NbPdGe in P-62m, hexagonal, neutral Nb-on-Pd antisite, 27-atom supercell, referenced to the pure elements; DFT-r2SCAN; E_form: -0.20 eV
Zr3NbN3 in Cmcm, orthorhombic; r2SCAN+SOC; calculated E_gap: 0.00 eV
Ti4GaC2 in Cmcm, orthorhombic, neutral vacant Ga site, 42-site supercell; DFT-PBEsol; density of states within about 0.4 eV of the Fermi energy: 0.601 states/eV per atom
TiS3 in P2_1/m, monoclinic, substitutional Au on the Ti site, 1 in every 8 substituted; MACE-MPA-0 (machine-learned potential) (remark: doubtful: it includes the strain energy of another functional's geometry); substitutional energy: 5.32 eV
MnWN2 in P6_3/mmc, hexagonal; DFT-PBEsol; lattice constant a: 2.830 Å; unit cell dimension c: 10.59 Å [experiment: a = 2.922, c = 10.897 Å (β, X-ray powder diffraction)]
chalcopyrite MgSiP2 in I-42d, Ti substituting for Mg, 1 in 8; DFT-HSE06; calculated largest gap near EF: 1.036 eV; calculated HOMO-LUMO energy gap ΔEHL: 1.036 eV; total magnetic moment per cell: 2 μ_B; highest spin moment of any atom: 1.466 μ_B [experiment: undoped MgSiP2 (chalcopyrite, I-42d): band gap 2.03 eV]
In2Ga2Al3As7 in Cm, monoclinic; DFT-r2SCAN; lattice constant a: 7.098 Å; unit cell dimension b: 4.098 Å; unit cell dimension c: 23.59 Å
Mg4LaIr2 in P42/mnm, (100) surface, 8.4 Å film; v2-sregTM; vacuum work function: 3.74 eV